{"compound": "technetium(0001) on a PrMg(111) substrate", "method": "r2SCAN+rVV10", "interface separation energy [J/m2]": 2.73, "minimum distance across the interface d_min [Å]": 2.55, "contact potential difference (CPD) [eV]": 2.21}
{"compound": "beryllium sulfide (110)/germanium(110) stack", "method": "r2SCAN+rVV10 with HSE06 band edges", "barrier height for holes going from the film to the substrate [eV]": -2.54, "barrier height for electrons going from the substrate to the film [eV]": 0.871}